1. ordered In0.6Al0.4P0.8Sb0.2 (Cm, no. 8), neutral In vacancy defect (site 3 of 3), supercell of 30 atoms: r²SCAN+rVV10 largest spin moment on one atom 0.465 μB
2. Ca4Bi6O13 (Amm2), neutral Li interstitial, 46-atom cell, from the pure elements: HSE06 (remark: doubtful: it includes the strain energy of another functional's geometry) formation energy 0.0 eV
3. ordered HfS0.25Se0.75Te (Pm, no. 6), neutral Hf vacancy defect (site 1 of 4), supercell of 24 atoms: rVV10 density of states within about 0.4 eV of the Fermi level 0.192 states/eV per atom
4. Ga2Al3PAs4 (R3m), Zn substituting for Al (site 2 of 3), 1 in 21: N12 calculated widest gap near the Fermi level 1.168 eV, calculated gap between filled and empty levels 0.000 eV
5. Ti2RuZn (P4/mmm, no. 123), neutral Zn vacancy defect, 32-atom host supercell, chemical potentials taken from the elemental phases: r2SCAN formation energy 2.0 eV
6. MgPt3O6 (Cmmm, no. 65), Na on the Mg site, substitution level 1/6: r²SCAN-L (remark: doubtful: it includes the strain energy of another functional's geometry) substitution energy 2.4 eV
7. Sr2Au (Pnnm), neutral Sr interstitial, 24-atom cell, Au-rich: HSE06 (remark: doubtful: it includes the strain energy of another functional's geometry) formation energy 1.7 eV
8. ordered NbW0.5Mo0.5Se4 (P3m1, no. 156), neutral Se vacancy defect (site 7 of 8), supercell of 36 atoms: r2SCAN density of states within about 0.4 eV of the Fermi level 0.357 states/eV per atom
9. LiNbO3-type ZnGeO3 (R3c), Rh substituting for Ge, 1 in 8: GW (G0W0 from r²SCAN) calculated widest gap near the Fermi level 1.648 eV, calculated gap between filled and empty levels 1.312 eV
10. Al4Zr2C5 (R-3m, no. 166), Pt on the Al site (site 2 of 2), 25% Pt doping: r2SCAN density of states within about 0.4 eV of the Fermi level 0.150 states/eV per atom
11. Cd2GeSe4 (I-4, no. 82), neutral Cd-on-Ge antisite, 35-atom host supercell, chemical potentials taken from the elemental phases: PBEsol (remark: doubtful) formation energy 1.7 eV
12. CuCoNiO4 (Imma, no. 74), neutral Co vacancy defect, supercell of 28 atoms: r2SCAN largest spin moment on one atom 0.500 μB
13. Sc6SnGeN (F-43m, no. 216): r2SCAN formation energy -0.9 eV per atom
14. ordered In0.2Al0.8P (100) (I-4, no. 82), 8.8 Å thick layer: rMS-RPBEl (remark: doubtful: it includes the strain energy of another functional's geometry) surface energy 1.5 J/m²
15. Ti3AlC (Pm-3m, no. 221), Zn on the Al site, substitution level 1/8: r2SCAN lattice constant a 4.165 Å, mean distance from the doped site to its 12 nearest neighbours 2.939 Å, change in volume per atom -0.169 %
16. BaAs3 (110) (P21/c, no. 14), 9.9 Å thick layer: LDA work function 3.4 eV